{"formula": "ordered InTeBr0.5I0.5", "sg": "No. 8", "xc": "r2SCAN+D4", "theoretical band gap [eV]": 1.47}
{"formula": "ScSb2SeS3Br", "sg": "Cm", "xc": "r²SCAN", "mean electronic relative permittivity": 8.415, "long-wavelength refractive index (mean over directions)": 2.901}
{"formula": "Cd1 Pb6 Se7", "sg": "No. 139", "case": "biaxially strained by -1% in the (110) plane", "xc": "HSE06", "strain normal to the (110) plane [%]": 0.210}
{"formula": "Be1 Cd3 Se2 Te2", "sg": "No. 5", "xc": "SevenNet-0 (machine-learned potential)", "energy of formation [eV/atom]": -0.54}
{"formula": "ordered Hg0.5Cd0.5SnSe2", "sg": "No. 12", "xc": "r²SCAN", "energy of formation [eV/atom]": -0.40}
{"formula": "ordered Ta0.5Nb0.5Au4", "sg": "No. 65", "xc": "SCAN", "density of states within about 0.4 eV of the Fermi level [states/eV per atom]": 0.440}
{"formula": "Cu1 Hf1 Mg1 Zn1", "sg": "No. 44", "xc": "PET-MAD-S 1.6 (machine-learned potential)", "volume [Å³/atom]": 16.2}
{"formula": "Co2 Ir3 Rh1 Ta2", "sg": "No. 69", "xc": "AM05", "density of states within about 0.2 eV of the Fermi level [states/eV per atom]": 0.596}